Simulation summary

| formula | symmetry | system | functional | remark | result |
|---|---|---|---|---|---|
| tetragonal Sc4CSn2 (001) | I4/mmm, tetragonal | 14.8 Å film | r2SCAN meta-GGA | - | EA 3.6 eV |
| monoclinic Ga3PAsSb | P2_1, monoclinic | Te incorporated on the Sb sublattice (TeSb), 1 in 8 | AM05 | doubtful: it includes the strain energy of another functional's geometry | energy of substitution 0.1 eV |
| tetragonal ordered BaAg2Sn1.5Ge0.5 | P-4m2, tetragonal | - | DFT (PBEsol) | - | lattice constant a 4.744 Å; c 11.14 Å |
| rhombohedral PbBaF6 | R-3m, rhombohedral | neutral H at an interstitial site (H_i), 24-atom cell | HSE06 hybrid DFT | - | theoretical largest spacing between adjacent energy levels near the Fermi level 2.861 eV; theoretical HOMO-LUMO gap 1.483 eV; net magnetic moment of the simulation cell (spin only) 1 Bohr magnetons; largest local magnetic moment (spin contribution) 0.218 Bohr magnetons |